At the DFT-LDA level, tetragonal ZnNiCoSc3 (I4/mmm, No. 139) (remark: doubtful: it includes the strain energy of another functional's geometry) shows a ΔE_mix vs. P4/mmm Sc3Co2Zn and P4/mmm Sc3Ni2Zn of 1.245 meV atom⁻¹.